DFT results

amorphous SiO2 with 4.1 OH/nm², band of the antisymmetric Si-Cl stretch of Cl bonded to Si (mixed with the motion of the slab's own bonds; the higher in wavenumber of 2 such; one mode per cell) at the reacting site after the step O-H* + SiCl4 → O-SiCl3* + HCl, 1.5 nm² cell; r2SCAN+rVV10 (remark: not checked against measurements; one small patch, and a learned potential made the glass; the product may have lower forms; less sure, as it couples to atoms that were held); IR intensity per cell from the dynamic dipole normal to the surface 1.1 km/mol
otherwise hydrogen-covered silicon (110) face, band of the scissor of NH2 bonded to Si (one mode per cell) at the reacting site after the step NH3(g) → NH2* + H* (at two bonded surface atoms (bare Si and bare Si)), 1.3 nm² cell; PBEsol (remark: not checked against measurements; the product may have lower forms); IR intensity per cell from the dynamic dipole normal to the surface 4.3 km/mol